Simulation summary

At the r2SCAN level, monoclinic double perovskite Sr₂HoSbO₆ (remark: 4f moments left out) shows a magnetization M of 0.00 μ_B/atom.
At the HSE06 level, NaAlTe₂ (I4/mcm, #140) shows a magnetization M of 0.00 μ_B/atom.
At the r²SCAN+U level, MnPd₃O₆ (Cmmm, #65) shows a magnetization M of 0.00 μ_B/atom.
According to HSE06, CaGe₄O₉ (C2, #5) has a magnetization M of 0.00 μ_B/atom.
At the r²SCAN+D4 level, Er₄Sb₃Te (Pmmm, #47) (remark: 4f moments left out) shows a magnetization M of 0.00 μ_B/atom.
According to r²SCAN+rVV10, Bi₂Te₃O₈(TeO₃) (P2₁/c, #14) has a magnetization M of 0.00 μ_B/atom.
At the r2SCAN level, MgTi₂N₃ (P3̄m1, #164) shows a magnetization M of 0.00 μ_B/atom.
According to r2SCAN, CuIn2Se4 (I-4) has a magnetization M of 0.00 μ_B/atom.
According to r2SCAN, Bi₄Mn₃ScO₁₂ (C2, #5) (remark: the magnetic order is undecided) has a magnetization M of 0.60 μ_B/atom.
According to r²SCAN+rVV10, NdW6Se8 (R-3) (remark: 4f moments left out) has a magnetization M of 0.00 μ_B/atom.
According to r2SCAN, MnRuP (Pnma, #62) has a magnetization M of 0.00 μ_B/atom.
At the HSE06 level, Ag₃NSeO₃ (R3c, #161) shows a magnetization M of 0.00 μ_B/atom.